| compound | space group | system | theory | remark | result |
|---|---|---|---|---|---|
| FeIr2Pt | - | (100) film, about 8 Å thick, with Ru for the outermost Fe | MS-B86bl | doubtful | work function φ 5.31 eV |
| Mg4AlSn | #123 | (101) surface plane, film thickness 11.6 Å | MS-B86bl | doubtful: it includes the strain energy of another functional's geometry | specific surface energy 0.55 J/m^2 |
| MnFeNi2 | #123 | neutral Mn(Fe) defect, 32-atom host supercell | r2SCAN meta-GGA | - | D(E) averaged from about 0.4 eV below to about 0.4 eV above EF 0.641 states/eV per atom; spin polarisation near the Fermi level 6.29 %; cell spin magnetic moment 0.159 μ_B; maximum spin magnetic moment on a single atom 3.700 μ_B |
| RhPt | I41/amd | (110) surface, 9.5 Å film | HSE12s | - | work function φ 5.12 eV |